First-principles data

monoclinic hafnium dioxide, (V_O–Ti_Hf) defect complex, charge -1, spin 1/2, on the O site with 3 Hf at a mean 2.08 Å, about C1 symmetry, nucleus: Hf with 6 O at 2.03 to 2.28 Å, 3.79 Å from the atom with the most spin; DFT-HSE06 (remark: hardly checked against measurements for such a metal; the isotropic part lacks core polarization); principal component of A(¹⁷⁷Hf) with the smallest absolute value -72.3 MHz; ¹⁷⁷Hf A-tensor eigenvalue of intermediate magnitude -75.0 MHz; largest-magnitude principal value of the ¹⁷⁷Hf hyperfine tensor -83.6 MHz